Computed values

r2SCAN predicts that Nb4Re [R-3m, No. 166] has a nearest neighbours (Nb–Nb) of 2.76 Å and a nearest neighbours (Nb–Re) of 2.78 Å.